DFT results

At the DFT-PBEsol level, rhombohedral CuNiCo3 (R3m) shows a formation enthalpy of 0.1 eV/atom.
According to DFT-PBEsol, cubic Fe4TbLu (F-43m) has a formation enthalpy of -0.1 eV/atom.
At the SCAN level, tetragonal Ba2FeNbO6 (barium iron niobate) (P4/mmm) (starting from the Amm2 structure) (remark: doubtful: it includes the strain energy of another functional's geometry) shows a formation enthalpy of -2.9 eV/atom.
At the WC level, tetragonal ordered AlAs0.5Sb0.5 (P-4m2) shows a formation enthalpy of -0.3 eV/atom.